Calculated properties

HSEsol run on Au1 Ga1 O48 Ti16 Zn14 (R3, #146) finished: energy of formation = -2.54 eV/atom
DFT-r2SCAN run on Rh2 Th5 (C2/c, #15) finished: energy of formation = -0.54 eV/atom
r2SCAN+rVV10 run on Ca2 Cl5 Tl1 (P21/c, #14) finished: energy of formation = -2.42 eV/atom
DFT-r2SCAN run on Y16BiHf15O56 (R-3m) finished: energy of formation = -3.73 eV/atom